DFT results

| formula | symmetry | functional | density [g/cm³] | energy above competing phases [meV/atom] | cohesive energy [eV/atom] | states at Fermi level [per eV per atom] |
|---|---|---|---|---|---|---|
| Al1 Fe1 Nb1 | Amm2, no. 38 | DFT (r2SCAN) | 6.70 | 3 | 5.20 | 0.57 |
| Ca4Ga3Ge | Pmm2 | DFT (r2SCAN) | 3.55 | 22 | 3.20 | 0.50 |